DFT results

bare Si(100), with buckled dimers (p(2×2)), one impact of a neutral 25 eV Ar atom, incident along the normal, on a line that passes 1.31 Å from Si 0.7 Å below the top and 0.90 Å from Si 1.4 Å below the top, slab at 0 K by PBEsol on r²SCAN geometries (remark: not checked against measurements; one trajectory, not a mean) → lasting energy change (of the relaxed slab and whatever left it, at rest, over the untouched slab and the free projectile) 1.52 eV
non-crystalline HfAl2O5, reaction Hf-O + NH3 → Hf-NH2 + H-O of one molecule with one Hf-O bond, one typical site: 2.12 Å bond, attacked Hf with 6 O neighbors, leaving O with 2 Al and 1 Hf neighbors, angles to the bond 117° and 132° by r²SCAN+rVV10 (remark: barely checked against measurements; a learned potential made the glass; other bonds change too; probably about 0.2 eV too low, to judge by coupled cluster on molecules; the search is unsure in glasses with a metal; the attacked bond doesn't fully break) → transition-state energy (relative to the free gas and the empty glass) 2.42 eV
the aqueous cleavage of the Si-O bond of Si(CH3)2-O in the ring Si(CH3)2O(SiH2O)3 (a cluster model of a low-k organosilicate) by water (helped by H3PO4), 3 further explicit waters, etchant at 1 mol/L, direct path with no adduct by r²SCAN-D4/SMD//B3LYP-D4 (remark: this method missed its lab check) → Gibbs energy of the reactant complex relative to the separated reactants (25 °C) 19.7 kJ/mol, Gibbs energy of the transition state relative to the separated reactants (Si-O forms, Si-O breaks and 2 H transfers, 25 °C) 104.6 kJ/mol, Gibbs energy of the product complex relative to the separated reactants (25 °C) 25.3 kJ/mol
ZrN (space group Fm-3m), in tension along [221], other stresses relaxed by r2SCAN → transverse strain (along [1-10], at 30% tensile strain) -4.5 %, transverse strain (along [1-10], at 32.5% tensile strain) -4.4 %, transverse strain (along [1-10], at 35% tensile strain) -4.2 %, transverse strain (along [1-10], at 37.5% tensile strain) -4.1 %